Calculated properties

The etch step (*Ge)2(*GeI)GeI + HCl(g) → (*Ge)2GeICl + *GeHI (HCl breaking the Ge-Ge dimer bond) on (100) germanium with a 2×1 dimer reconstruction and every dimer atom singly I-terminated (1.28 nm² cell) was studied in r²SCAN+rVV10, where its Ge-Cl distance at the transition state (a bond that the reaction forms) equals 3.14 Å, its Ge-H distance at the transition state (a bond that the reaction forms) equals 1.84 Å, its scissile Cl–H bond length in the transition structure equals 1.89 angstrom, its TS bond distance of the Ge–Ge bond cleaved in the reaction equals 3.06 angstrom and its lower limit on the imaginary-mode frequency νi at the saddle point equals 697 cm⁻¹.